First-principles data

Pd7ZnAs2Te2 (I4/mmm)
functional: r²SCAN
a: 3.932 angstrom
unit cell dimension c: 29.18 angstrom

RuRh4 (C2/m)
functional: r²SCAN
a: 4.644 angstrom
b: 2.682 angstrom
unit cell dimension c: 11.09 angstrom
volumetric mass density: 12.45 g/cm3
mean nearest-neighbor separation: 2.668 angstrom
average nearest-neighbor distance around Ru (CN = 12): 2.671 angstrom

AsCuO4 (I-4)
functional: HSE06
a: 5.624 angstrom
unit cell dimension c: 4.920 angstrom

AsSc2Te (R-3m), Br(Te), 1/7 substitution
functional: r²SCAN
a: 3.974 angstrom
unit cell dimension c: 20.06 angstrom
average bond length at the dopant site (6 nearest neighbors): 3.056 angstrom
volumetric strain based on volume per atom: -0.326 %

Ba2MgZn3Ga4 (C222)
functional: r²SCAN
a: 6.385 angstrom
b: 6.407 angstrom
unit cell dimension c: 11.19 angstrom

AlRh2W (P4/mmm)
functional: r²SCAN
a: 2.821 angstrom
unit cell dimension c: 6.978 angstrom
volumetric mass density: 12.46 g/cm3
mean nearest-neighbor separation: 2.607 angstrom
average nearest-neighbor distance around Rh (CN = 12): 2.709 angstrom

CaF6Rh (R-3)
functional: r²SCAN
a: 5.246 angstrom
unit cell dimension c: 14.64 angstrom

AlLa3NiS7 (P6_3), P(S) (site 3 of 3), 1/28 substitution
functional: r²SCAN
remark: not the ground state
a: 10.12 angstrom
unit cell dimension c: 6.172 angstrom
avg. dopant–NN distance: 2.376 angstrom
volumetric strain based on volume per atom: -0.203 %

NTeTi3 (Cmcm), W(Ti) (site 2 of 2), 1/18 substitution
functional: r²SCAN
a: 3.382 angstrom
b: 11.16 angstrom
unit cell dimension c: 7.988 angstrom
average bond length at the dopant site (2 nearest neighbors): 2.176 angstrom
volumetric strain based on volume per atom: 0.189 %

BiCaClS2 (C2/m)
functional: r²SCAN
a: 13.35 angstrom
b: 4.013 angstrom
unit cell dimension c: 9.997 angstrom
volumetric mass density: 4.327 g/cm3
mean nearest-neighbor separation: 2.678 angstrom
cell angle beta (conventional cell): 92.09 °

Ge2HfNi (P2_1/m)
functional: PBEsol
remark: doubtful: the k-mesh, or the interpolation on it, may be too coarse
a: 3.579 angstrom
b: 4.118 angstrom

La3Pt4 (R-3), Pd(Pt) (site 2 of 3), 1/16 substitution
functional: r²SCAN
a: 13.92 angstrom
unit cell dimension c: 5.839 angstrom
average bond length at the dopant site (8 nearest neighbors): 3.038 angstrom
volumetric strain based on volume per atom: -0.006 %

wurtzite BeO (P6_3mc), Ni(Be), 1/36 substitution
functional: r²SCAN
a: 2.709 angstrom
unit cell dimension c: 4.388 angstrom
average bond length at the dopant site (4 nearest neighbors): 1.877 angstrom
volumetric strain based on volume per atom: 1.775 %

Mg4YCu (Cmmm), Cd substituting for Mg (site 2 of 6), 1 in 32
functional: r²SCAN
a: 13.44 angstrom
b: 20.07 angstrom
unit cell dimension c: 3.910 angstrom
average bond length at the dopant site (12 nearest neighbors): 3.211 angstrom
volumetric strain based on volume per atom: -0.263 %

NbPd3Zn2 (P4/mmm)
functional: r²SCAN
a: 2.865 angstrom
unit cell dimension c: 10.70 angstrom

Mg2SiO4 (Fddd), Al substituting for Si, 1 in 4
functional: r²SCAN
a: 5.838 angstrom
b: 9.375 angstrom
unit cell dimension c: 10.79 angstrom
average bond length at the dopant site (4 nearest neighbors): 1.743 angstrom
volumetric strain based on volume per atom: 1.293 %